{"compound": "orthorhombic Ni2Co2Hf3Si5", "space_group": "Pmm2", "system": "at 8 GPa", "method": "DFT-r2SCAN", "longest distance from Si to its first shell of neighbours [Å]": 3.071, "change in volume [%]": -4.302}
{"compound": "Pt6GeSi2", "space_group": "Fmmm", "system": "+1.6% biaxial strain in the (001) plane", "method": "DFT-r2SCAN", "longest distance from Si to its first shell of neighbours [Å]": 2.507, "strain normal to the (001) plane [%]": -0.939}
{"compound": "Ag2HgSiS4", "space_group": "Pmn21", "system": "-3% biaxial strain in the (001) plane", "method": "DFT-HSE06", "longest distance from Si to its first shell of neighbours [Å]": 2.125, "strain normal to the (001) plane [%]": 2.536}
{"compound": "monoclinic HgAg2SiS3Te", "space_group": "Cm", "system": "biaxial ε_∥ = +2%, (010) plane", "method": "DFT-HSE06", "longest distance from Si to its first shell of neighbours [Å]": 2.139, "strain normal to the (010) plane [%]": -1.938}
{"compound": "monoclinic GeH3BCl5NSi", "space_group": "P21/m", "system": "at 2 GPa", "method": "HSE06+D3", "longest distance from Si to its first shell of neighbours [Å]": 1.703, "change in volume [%]": -16.30}
{"compound": "orthorhombic GeSi4C", "space_group": "Imm2", "system": "[010] axis strained uniaxially by +2.4%", "method": "DFT-r2SCAN", "longest distance from Si to its first shell of neighbours [Å]": 2.420, "mean transverse strain [%]": -0.515}
{"compound": "open-framework Si (Si24)", "system": "[001] axis strained uniaxially by -0.8%", "method": "DFT-HSE06", "longest distance from Si to its first shell of neighbours [Å]": 2.368, "mean transverse strain [%]": 0.145}
{"compound": "triclinic C3H6Cl6Si3", "space_group": "P-1", "system": "at 2 GPa", "method": "r2SCAN+D3(BJ)", "longest distance from Si to its first shell of neighbours [Å]": 2.063, "change in volume [%]": -13.06}